Simulation summary

Within PET-OMat-S (machine-learned potential), Al₂NP (R3m) (+1.6% uniaxial strain along [1-100], other dimensions held) (remark: without LO-TO splitting) is found to have an ω_max(Γ) of 624 cm⁻¹. GaAlN2 (P3m1) (+2% biaxial strain in the (0001) plane, other dimensions held) was studied in PBEsol (remark: without LO-TO splitting), where its ω_max(Γ) equals 673 cm⁻¹.